DFT results

Formula	Symmetry	Functional	Result
HfNiBi₂O₆	#14	HSE06	largest sphere-integrated Ni moment magnitude 1.73 Bohr magnetons
TiScLi₂O₄	#44	HSE06	largest sphere-integrated Ti moment magnitude 0.67 Bohr magnetons
LaZrOSe2	C2/m	HSE06	largest sphere-integrated Zr moment magnitude 0.39 Bohr magnetons
RuMn₂Sr₃O₉	#164	HSE06	largest sphere-integrated Mn moment magnitude 3.06 Bohr magnetons; largest sphere-integrated Ru moment magnitude 1.50 Bohr magnetons; largest sphere-integrated O moment magnitude 0.13 Bohr magnetons
IrK₃Rb₂O₆	#12	HSE06	largest sphere-integrated Ir moment magnitude 0.79 Bohr magnetons; largest sphere-integrated O moment magnitude 0.23 Bohr magnetons
CoCaTl₂F₆	#166	HSE06	largest sphere-integrated Co moment magnitude 2.67 Bohr magnetons
GaIn₂CeI₆	#146	HSE06	largest sphere-integrated Ce moment magnitude 1.01 Bohr magnetons
GdCoTeO6	P-31c	HSE06	largest sphere-integrated Gd moment magnitude 6.89 Bohr magnetons